First-principles data

C16H8O10Sc2 in I4122 by r²SCAN+rVV10 (remark: has imaginary modes) → lowest phonon frequency ω_min (imaginary shown as negative) -69 cm^-1, maximum phonon frequency 3850 cm^-1
La6MnSn2S14 in P3 by HSE06 → electronic contribution to the dielectric constant 6.27, refraction index 2.50, birefringence magnitude 0.010, R (below E_g) 0.184, α_e 85.6 Å³ per formula unit